Calculated properties

crystal; symmetry; system; functional; result
ThCo2Ga3; P6/mmm; (11-21) surface; DFT (r2SCAN); surface formation energy 1.50 J/m2
ZnBeGe2As4; I-4, No. 82; (121) facet; DFT (r2SCAN); surface formation energy 0.83 J/m2
Sr-åkermanite (MgSr2Si2O7); -; -; DFT (r2SCAN); "r2SCAN-BTE κ_l ∥ a at 300 K 3.17 W m⁻¹ K⁻¹; lattice contribution to the thermal conductivity along b at 300 K (Boltzmann transport, r2SCAN meta-GGA) 3.17 W m⁻¹ K⁻¹; κ_L along c at 300 K (r2SCAN-BTE) 2.24 W m⁻¹ K⁻¹; MFP below which phonons contribute 50% of κ_lat at 300 K (r²SCAN, BTE) 29.9 nm; isotopically pure average lattice thermal conductivity at 300 K (r2SCAN, BTE) 2.88 W m⁻¹ K⁻¹; r2SCAN BTE 4ph share of heat-carrying phonon scattering at T = 300 K 11.4 %"
PbSr6O8; Fm-3m, No. 225; -; harmonic phonons in HSE06 (as a correction to r2SCAN's); "average vibrational frequency calculated with the HSE06 hybrid functional 241 1/cm; ZPE (HSE06) 44.8 meV per atom; lowest HSE06 phonon frequency among modes that double the primitive cell (negative if imaginary) 63 1/cm; upper limit of the phonon spectrum calculated with HSE06 483 1/cm"
Hf2Te3S3; Pm, No. 6; -; r2SCAN+rVV10; volume per atom 25.3 A^3/atom
MgCr2S4; Fd-3m; -; r2SCANh; "highest magnetic moment on any atom 2.85 Bohr magnetons; saturation magnetic polarisation J_s 0.53 T; energetic preference for ferromagnetism over the lowest-lying alternative ordering 11 meV per magnetic atom"
Al2MgS4; R-3m, No. 166; -; r2SCAN+rVV10; "shear modulus 24 GPa; Young's modulus 60 GPa"
Zn2CaF6; P-31m, No. 162; -; the Bethe-Salpeter equation (on r2SCAN's bands, from G0W0's gap); calculated E_opt (lowest bright exciton, QP gap from G0W0) 7.96 eV
Sc3Sb2Te; I4/mmm, No. 139; -; DFT (r2SCAN); volume per atom 25.4 A^3/atom
Nb2Ba3O8; R-3, No. 148; -; DFT (r2SCAN); calculated band gap E_g 5.30 eV
CdSr2As2; Cmc21, No. 36; -; r2SCAN+rVV10; highest principal lattice thermal conductivity (LTC) at 300 K from an r2SCAN phonon BTE calculation 2.64 W m⁻¹ K⁻¹
CuAu-I AlInAs2; -; -; strained cells' levels (r2SCAN, without spin-orbit coupling); electron deformation potential 6.7 eV
TaGe2; P6222, No. 180; -; DFT (PBEsol); "shear modulus 116 GPa; Young's modulus 283 GPa"
CuCsS3; C2/c, No. 15; -; r2SCAN+rVV10; enthalpy of formation -0.61 eV atom⁻¹
In5Hg4Te; C2/m, No. 12; -; DFT (r2SCAN); "ρ 8.96 g cm⁻³; E_compound − E_competing phases 22 meV per atom; E_coh per atom 1.70 eV atom⁻¹; electronic DOS g(E_F) 0.36 per eV per atom"
ZnIn2Se4; I-4; -; r2SCAN+rVV10; "min. optical phonon freq. 67 1/cm; highest optical phonon frequency for q → 0 including the nonanalytic term 239 1/cm"
Cu4MnSe4; I-42m; -; DFT (r2SCAN); volume per atom 19.4 A^3/atom
CrCa3Se5; P63/mcm, No. 193; -; DFT (r2SCAN); enthalpy of formation -1.63 eV atom⁻¹
GaHf4N2; P63/mmc, No. 194; -; DFT (r2SCAN); "shear modulus 111 GPa; Young's modulus 276 GPa"
Zn2HgMg2Se5; C2, No. 5; -; r2SCAN+rVV10; enthalpy of formation -0.94 eV atom⁻¹
Sc2AgHg; Fm-3m; -; r2SCAN, from the Fermi surface; average plasma frequency 4.57 eV
MoTi4Te4; I4/m, No. 87; wavelength: 633, thickness: 10; PBEsol, from the optical spectrum; Drude plasma frequency 2.21 eV
Co8Ge; I4/mmm, No. 139; start: PBEsol; G0W0@PBEsol; "excited-electron lifetime at 2 eV from one-shot GW on top of PBEsol 2.72 fs; electron inelastic mean free path at 2 eV (G0W0 on top of PBEsol) 1.8 nm; τ_h at 2 eV (G₀W₀, PBEsol starting point) 2.1 fs; hole inelastic mean free path at 2 eV (G0W0 on top of PBEsol) 0.3 nm; electron inelastic mean free path at 5 eV (G0W0 on top of PBEsol) 1.0 nm; majority-to-minority electron IMFP ratio λ↑/λ↓ at 2 eV from G₀W₀ with a PBEsol starting point 8.1"
Cd7MgSe8; F-43m, No. 216; -; r2SCAN+rVV10; "ρ 5.33 g cm⁻³; E_compound − E_competing phases 5 meV per atom; E_coh per atom 2.86 eV atom⁻¹"
WYO4; Cmmm, No. 65; -; HSE06, on the structure from r2SCAN+U, of the electrons alone, at long wavelengths; "refractive index anisotropy (Δn) 0.283; refractive index 2.114"
La2Ba2O5; P21/c, No. 14; -; hybrid DFT (HSE06); magnetization M 0.00 Bohr magnetons per atom
CdAsP; C2, No. 5; -; r2SCAN+rVV10; highest principal lattice thermal conductivity (LTC) at 300 K from an r2SCAN phonon BTE calculation 5.43 W m⁻¹ K⁻¹
La2C; R-3m, No. 166; -; DFT (r2SCAN); enthalpy of formation -0.22 eV atom⁻¹
HgY2O4; P-3m1, No. 164; -; DFT (r2SCAN); enthalpy of formation -2.90 eV atom⁻¹
SrMg3GeN4; Cm; -; r2SCANh; static dielectric constant ε_0 14.3
RuTi5; C2/m, No. 12; (40-1) facet; DFT (r2SCAN); workfunction 3.56 eV
wolframite InTaO4; P2/c; -; G0W0@r2SCAN (with r2SCAN's spin-orbit coupling added); "calculated spin-orbit-corrected G0W0 minimum direct gap 5.94 eV; calculated ΔE_g (direct minus fundamental, SOC-corrected G0W0) 0.22 eV"